Computed values

* C8H26Al2N4 (#2), at 3 GPa: revM06 calculated band gap 6.9 eV
* Fe2VGe (#139): OFR2 density of states within about 0.2 eV of the Fermi level 0.594 states/eV per atom, mean Fermi velocity 1.784 10⁵ m/s, spin polarisation near the Fermi level 82.61 %, largest spin moment on one atom 0.542 μB
* AlIrMnNb (#216): DFT-LDA volume 14 Å³ per atom
* Ta7SrO9 (#123): r2SCAN meta-GGA energy of formation -2.5 eV per atom
* GePbC2 (#156), at 4 GPa: r2SCAN+rVV10 change in volume -3.845 %
* V2CaO6 (#12), ε_[010] = -0.5%, uniaxial: r2SCAN meta-GGA calculated smallest direct gap 3.186 eV
* cubic Laves phase YCo2 (Fd-3m), +0.8% biaxial strain in the (111) plane: mBEEF net moment 0.6 μB per atom [expt.: unstrained YCo2 (amorphous): saturation moment per atom 1.07 μB (per Co atom, extrapolated to 0 K)]
* MoTaTi2Ge2 (#26): r2SCAN meta-GGA density of states within about 0.4 eV of the Fermi level 0.353 states/eV per atom
* GaV2C (#166): PBEsol+SOC density of states within about 0.2 eV of the Fermi level 0.615 states/eV per atom, mean Fermi velocity 3.166 10⁵ m/s
* In2Se (#194): r2SCAN meta-GGA (remark: doubtful: it includes the strain energy of another functional's geometry) energy of formation -0.4 eV per atom
* Al4CN2S (#121): DFT (PBEsol) bulk modulus 153 GPa
* Sc2Se2Te (#160): DFT-LDA (remark: doubtful: the gap is so narrow that the bands may be crossed or inverted) calculated smallest direct gap 0.917 eV
* CuPt4CoRu2 (#123): optB88-vdW net moment 0.5 μB per atom
* CuBa2Cl6 (#139): rVV10 density of states within about 0.2 eV of the Fermi level 0.340 states/eV per atom
* ordered AlP0.2Sb0.8 (#160): PET-MAD-S 1.6+D3(BJ) (machine-learned potential) volume 27 Å³ per atom
* MgSr4S5 (#139): PET-OMat-S (machine-learned potential) (remark: without LO-TO splitting) top optical phonon 339 cm⁻¹
* WTa (Cmme): r2SCAN meta-GGA volume 17 Å³ per atom
* Sn3Br2I4 (#164), at 6 GPa: r2SCAN0 calculated smallest direct gap 2.454 eV
* ZrSe2O6 (P-3m1): GW (G₀W₀@r2SCAN) calculated smallest direct gap 6.188 eV
* VCs2F2I4 (#139): DFT (PBEsol) volume 38 Å³ per atom
* Al7Cu5 (#38): MACE-MPA-0 (machine-learned potential) energy of formation -0.1 eV per atom
* ReCs2F6 (#164): SevenNet-0 (machine-learned potential) volume 20 Å³ per atom
* Y2Pt6Al (C2/m), -1.5% biaxial strain in the (001) plane: r2SCAN meta-GGA longest distance from Y to its first shell of neighbours 3.759 Å, strain normal to the (001) plane 1.458 %
* CdBeGe2P4 (#82): DFT (PBEsol) hole mass (harmonic mean over directions) 0.221 m_e
* NbCa2O3 (#12): r2SCAN meta-GGA (remark: doubtful: a missing or small moment may come from starting with too little spin, or none) energy of formation -2.6 eV per atom
* AlTi4GeC2 (#187): LAK density of states within about 0.2 eV of the Fermi level 0.375 states/eV per atom
* Ni2Co6SiGe3 (#156): PET-OMat-S (machine-learned potential) bulk modulus 190 GPa
* Sc4AsS4 (C2/m): rVV10 density of states within about 0.2 eV of the Fermi level 0.274 states/eV per atom
* TiMnScSi2 (#12): r2SCAN meta-GGA volume 15 Å³ per atom
* SnPt6Cr (#123): r2SCAN meta-GGA energy of formation -0.3 eV per atom
* Pt2MoS6 (C2/m): DFT-LDA calculated band gap 0.0 eV
* CoCaGe (#129), at 3 GPa: DFT (PBEsol) density of states within about 0.2 eV of the Fermi level 0.707 states/eV per atom